At the RPBE level, Si in Fd-3m (in biaxial tension in (110), equal strains in the plane, free along its normal) (remark: not checked against measurements) shows an ideal biaxial tensile strength σid (first peak in true stress) of 15.9 GPa and a biaxial engineering strain at peak stress of 16 %.
At the HSE06 level, zirconium-site nickel (NiZr) in zirconia (ZrO₂) in Pca2₁ (remark: less sure for a partly filled d or f shell; the host's gap may be too narrow; this method missed its lab check) shows a trap level Et − Ev (2+/1-) of 1.15 eV, a trap depth Ec − Et (2+/1-) of 4.37 eV, a trap level Et − Ev (1-/2-) of 1.30 eV, a trap depth Ec − Et (1-/2-) of 4.23 eV, a trap level Et − Ev (2-/3-) of 5.09 eV and a trap depth Ec − Et (2-/3-) of 0.43 eV.